A neutral Al-on-Ru antisite (next to 6 Al, 6 Ru and 2 Ta) in TaRu5Al4 (P-1) (30-atom cell, from the pure elements) was studied in DFT (PBEsol), where its formation enthalpy equals 0.53 eV.
Within optB88-vdW, an atomically thin sheet of ReWSe3S (remark: doubtful: the cell and its end members may not have kept one structure) is found to have an alloy formation energy referenced to the corresponding WReS4 and WReSe4 sheets of 12.16 meV per atom.